formula  system  theory  result
Ca/Hf co-substituted Al0.67Sc0.33N in the layered hexagonal phase, kept flat, with cation-site fractions of 4.17% and 4.17%, respectively  cell and ions relaxed to zero stress, single Al28Sc16Hf2Ca2N48 SQS cell  r2SCAN+rVV10  effective coordination of Al atoms 4.5; average bond length lav of Al 1.984 Å; effective coordination of Sc atoms 4.8; average bond length lav of Sc 2.120 Å; effective coordination of Hf atoms 4.9; average bond length lav of Hf 2.098 Å
rock salt AlN with Be on 25% of the cation sites and Sn on 25% of the cation sites  stress-free, one quasi-random Al24Be12Sn12N48 cell  r2SCAN+rVV10  effective coordination of Al atoms 5.6; average bond length lav of Al 2.039 Å; effective coordination of Sn atoms 5.8; average bond length lav of Sn 2.148 Å; effective coordination of Be atoms 3.0; average bond length lav of Be 1.709 Å
B4 AlN with 2.08% As occupancy of the anion site  variable-cell relaxation to zero stress, Al48N47As supercell  r2SCAN+rVV10  effective coordination of Al atoms 3.9; average bond length lav of Al 1.896 Å; effective coordination of N atoms 4.0; average bond length lav of N 1.894 Å; effective coordination of As atoms 4.0; average bond length lav of As 2.241 Å
antipolar orthorhombic (Pbca) Hf0.75Zr0.25O2 with Al on 12.5% of the cation sites and compensating vacancies on 3.12% of the O sites  stress-free, one quasi-random Hf21Zr7Al4O62 cell  r2SCAN+rVV10  effective coordination of Al atoms 4.8; average bond length lav of Al 1.862 Å; effective coordination of Hf atoms 6.6; average bond length lav of Hf 2.123 Å; effective coordination of Zr atoms 6.8; average bond length lav of Zr 2.158 Å
zinc blende AlN with B on 4.17% of the cation sites and Y on 4.17% of the cation sites  stress-free, one quasi-random Al44B2Y2N48 cell  r2SCAN+rVV10  effective coordination of Al atoms 4.0; average bond length lav of Al 1.893 Å; effective coordination of Y atoms 4.0; average bond length lav of Y 2.170 Å; effective coordination of B atoms 3.9; average bond length lav of B 1.675 Å
Ca/Si co-substituted AlN in the layered hexagonal phase, kept flat, with cation-site fractions of 16.7% and 16.7%, respectively  film constrained in plane to the (0001) net of the wurtzite phase, equibiaxial strain +3%, alloy modeled by one Al32Ca8Si8N48 SQS  r2SCAN+rVV10  effective coordination of Al atoms 3.9; average bond length lav of Al 1.901 Å; effective coordination of Ca atoms 4.7; average bond length lav of Ca 2.208 Å; effective coordination of Si atoms 3.6; average bond length lav of Si 1.769 Å
polar orthorhombic (Pca21) HfO2 with Al on 12.5% of the cation sites and compensating vacancies on 3.12% of the O sites  clamped to the polar phase's (001) plane at 0% biaxial strain, in its own lowest orientation, one quasi-random Hf28Al4O62 cell  r2SCAN+rVV10  effective coordination of Al atoms 5.0; average bond length lav of Al 1.887 Å; effective coordination of Hf atoms 6.3; average bond length lav of Hf 2.113 Å; effective coordination of O atoms 3.1; average bond length lav of O 2.078 Å
rock salt AlN with Li on 12.5% of the cation sites and Ta on 12.5% of the cation sites  stress-free, one quasi-random Al36Li6Ta6N48 cell  r2SCAN+rVV10  effective coordination of Al atoms 5.7; average bond length lav of Al 2.026 Å; effective coordination of Ta atoms 5.6; average bond length lav of Ta 2.055 Å; effective coordination of Li atoms 5.8; average bond length lav of Li 2.131 Å